First-principles data

compound & space group & system & theory & remark & result & observed \\
\hline
Ti2SnB & Cmcm & - & DFT-r2SCAN & - & V/N 15 A^3/atom & - \\
Zr$_2$Co$_4$AlSn & P4/mmm & - & DFT-PBE & - & net magnetic moment μ 0.4 μ_B/atom & - \\
ZrMnFeRh$_5$ & P4/mmm & - & DFT-r2SCAN & - & formation energy -0.5 eV per atom & - \\
lead dihydroxide & Pna2$_1$ & - & r²SCAN+rVV10 & - & V/N 12 A^3/atom & - \\
Tl$_4$Cu$_3$F$_{12}$ & Immm & - & DFT-r2SCAN & - & max. atomic moment 1.11 Bohr magnetons; net magnetization 0.04 T; magnetic energy difference ΔE = E$_{other}$ − E$_{FM}$ (lowest-energy other order) -117 meV per magnetic atom & - \\
Li2Ca5B2N6 & C2 & - & DFT-r2SCAN & - & formation energy -1.1 eV per atom & - \\
tetragonal lead tin tetrafluoride & - & - & DFT-HSE06 & - & calculated E$_g$ (direct) 4.37 eV & PbSnF4 (fluorite, Fm-3m): band gap 3.5 eV (quenched to room temperature) \\
chromium(III) vanadate & I4$_1$md & gap: HSE06, wavelength: 589, thickness: 500 & r²SCAN+U with independent particles and HSE06's gap, where absorption reaches 1 per μm & by direct transitions alone, 0.43 eV above the indirect gap & absorption onset (α = 1 μm⁻¹) 1.78 eV & - \\
CaTiS$_2$ & R$\bar{3}$m & double counting: fixed, kelvin: 600 & PBEsol+DMFT at 600 K with a fixed double counting & - & minimum of the magnetic-ion character at the VBM and at the CBM (DMFT, 0 if gapless or if the gap is set by a wide band) 0.0 % & - \\
TaNiB & Pnma & - & DFT-r2SCAN & - & shear modulus 187 GPa; modulus of elasticity 461 GPa & - \\
C$_8$N$_4$S$_8$ & P$\bar{1}$ & gap: HSE06, wavelength: 589, thickness: 500 & an independent-particle absorption spectrum (r²SCAN+D4, shifted to HSE06's gap) & - & calculated absorption onset offset E$_{onset}$ − E$_g$ 0.12 eV; polarization-dependent absorption edge shift 0.23 eV; abs. coeff. (589 nm) 29.75 per μm; theoretical maximum solar cell efficiency for a film 500 nm thick 27.5 %; real part of the complex refractive index at 589 nm 2.33; birefringence (λ = 589 nm) 1.770 & - \\
Na$_3$TlF$_6$ & C2/m & - & DFT-r2SCAN & - & mass per unit volume 4.15 g/cm3; decomposition energy (negative if stable) 51 meV atom⁻¹; E$_{coh}$ per atom 3.62 eV per atom & - \\
BeMoN$_2$ & R3m & - & DFT-r2SCAN & - & formation energy -0.9 eV per atom & - \\
La$_2$Y$_4$O$_9$ & C2/m & - & DFT-PBE & - & formation energy -3.5 eV per atom & - \\
FeGe$_3$O$_8$ & Cmmm & - & r²SCAN+U & - & net magnetic moment μ 0.0 μ_B/atom & - \\
LiYTeSe & R3m & - & DFT-HSE06 & - & calculated E$_g$ (direct) 3.01 eV; mass per unit volume 4.89 g/cm3; decomposition energy (negative if stable) 15 meV atom⁻¹ & - \\
K3TbF6 & P21/c & - & DFT-PBE & - & formation energy -3.3 eV per atom & - \\
KSc(SO$_4$)$_2$ & R$\bar{3}$m & - & PBE0 & - & calculated E$_g$ (direct) 7.13 eV; mass per unit volume 2.34 g/cm3; decomposition energy (negative if stable) 32 meV atom⁻¹ & KSc(SO4)2 (monoclinic, KFe(SO4)2 type, C2/m): density 2.49 g/cm³ (directly measured density) \\
Tl2CrBr4 & P4/mmm & - & r²SCAN+U+rVV10 & - & V/N 34 A^3/atom & - \\
BiCu3I6 & P-31m & - & r²SCAN+rVV10 & - & V/N 32 A^3/atom & - \\
VSiF6 & R-3 & - & r²SCAN+U & - & formation energy -3.3 eV per atom & - \\
Gd$_2$CoGe$_2$ & C2/m & - & DFT-r2SCAN & - & mass per unit volume 8.46 g/cm3; decomposition energy (negative if stable) -5 meV atom⁻¹; E$_{coh}$ per atom 4.84 eV per atom; D(E$_F$) 0.54 per eV per atom & - \\
Ba$_2$TeCl$_3$ & P1 & - & r²SCAN+rVV10 & - & net magnetic moment μ 0.0 μ_B/atom & - \\
ZrPtZn & P6$_3$/mmc & - & DFT-r2SCAN & - & net magnetic moment μ 0.0 μ_B/atom & - \\